Computed values

Q: What does r²SCAN give for Nb12IrAl3 [Pmmm]?
A: The colour CIELAB (L*) is 84, the colour CIELAB (a*) is 0.00, the colour CIELAB (b*) is 4 and the colour CIELAB (C*) is 4.